First-principles data

Compound, Space group, System, Theory, Remark, Result, observed
InAl3, -, "(0001) film, approximately 8 Å thick, with Cd on the outermost In sites", WC, doubtful, average DOS within approximately ±0.2 eV of the Fermi level 0.560 states/eV per atom, -
cubic BaTiO3, -, -, PBE, -, maximum zone-centre vibrational frequency of the computational cell 717.3 cm^-1, -
Ba2Sn, Pnma, "(010) surface, 11.1 Å film", PBEsol, -, average nearest-neighbor distance ⟨d_NN⟩ 3.423 Å; distance between the top and bottom atomic planes of the slab 9.186 Å; separation of the closest pair of atoms 3.362 Å, -
Ge2CO2, "I-4m2, No. 119", "sheet, 2 layers thick", LAK, -, conduction-band effective mass 0.31 m_e, -
La5YO9, Cm, "P substituting for O (site 1 of 9), 1 in 18", r²SCAN, -, net μ_spin per cell 1 Bohr magnetons; maximum site-projected spin moment 0.470 Bohr magnetons, -
Fe2SSe, "P4mm, No. 99", "sheet, 3 layers thick", LDA, doubtful, average DOS within approximately ±0.2 eV of the Fermi level 0.633 states/eV per atom, -
Cd3Se2Te, "P3m1, No. 156", "Sb_Te center, substitution level 1/4", PBE, "doubtful: the moment doesn't fit the electron count, so bands are partly filled on this k-mesh", net μ_spin per cell 0.669 Bohr magnetons; maximum site-projected spin moment 0.142 Bohr magnetons, -
(11-20) Zn2STe surface, "R3m, No. 160", 8.1 Å thick film, PBE, -, conduction band minimum below the vacuum level 3.3 eV, -
(0001) BaPb3 surface, "R-3m, No. 166", 14.3 Å thick film, r²SCAN, doubtful: it includes the strain energy of another functional's geometry, surface energy per unit area 0.4 J m⁻², -
Si4GeC3, "P-43m, No. 215", -, PBEsol, -, cell volume per atom 13 Å3/atom, -
Mg4Ta2Se9, "P-3c1, No. 165", "V_Mg (q = 0) center (site 1 of 2), 30-atom supercell", PBEsol, "doubtful: the moment doesn't fit the electron count, so bands are partly filled on this k-mesh", net μ_spin per cell 0.583 Bohr magnetons; maximum site-projected spin moment 0.044 Bohr magnetons, -
InGa2Se2S, "Cm, No. 8", "sheet, 2 layers thick", LDA, doubtful, conduction band minimum below the vacuum level 4.6 eV, -
(001) CrF2 surface, "P21/c, No. 14", 9.4 Å thick film, PBE, -, maximum site-projected spin moment 3.863 Bohr magnetons, -
MgZn3O4, "Amm2, No. 38", -, rigid-ion Morse (force field), -, cell volume per atom 12 Å3/atom, -
WRuN, P4/nmm, "(100) surface, 7.1 Å film", r²SCAN, -, average DOS within approximately ±0.2 eV of the Fermi level 0.596 states/eV per atom, -
α-Sn, "Fd-3m, No. 227", "V_Sn (q = 0) center, 32 atoms per supercell, pure elements as reference", PBEsol, -, formation energy 1.9 eV, Sn (I41/amd): vacancy formation energy 0.51 eV (single-vacancy assignment uncertain)
PbZrO3, "P4mm, No. 99", -, PBEsol, -, maximum zone-centre vibrational frequency of the computational cell 801.2 cm^-1, -
SiGe, "P21, No. 4", "H_i (q = 0) center, 32-atom supercell", r²SCAN, doubtful, net μ_spin per cell 0.126 Bohr magnetons; maximum site-projected spin moment 0.005 Bohr magnetons, -
(010) AlBN2 surface, "Cm, No. 8", 6.7 Å thick film, PBEsol, -, surface energy per unit area 2.2 J m⁻², -
Sn2SSe3, "C2/m, No. 12", -, rSCAN, doubtful, conduction-band effective mass 0.30 m_e, -
SnPbSi3Ge5, "P1, No. 1", -, PET-MAD-S 1.6 (machine-learned potential), -, transverse elastic wave velocity in the polycrystal 2.678 km s⁻¹; θ_D from the mean sound velocity 304.9 K, -
(010) GeSiO4 surface, "P21/c, No. 14", 8.7 Å thick film, PBEsol, -, conduction band minimum below the vacuum level 5.7 eV, -
Ge3Sn, C2/m, "(110) surface, 4.0 Å film, hydrogen-capped", PBEsol, -, conduction band minimum below the vacuum level 3.2 eV, -
CrSiTe3, "R-3, No. 148", "sheet, 1-layer", rev-vdW-DF2, -, E_vac − E_VBM 5.1 eV, -